crystal	space group	theory	result
KBiCo2O6	P312	r²SCAN	ρ 5.14 g cm⁻³; atomisation energy per atom 4.28 eV per atom
Cd1 Np1 Sn2	P4/mmm	r²SCAN	volume per atom 25 Å3/atom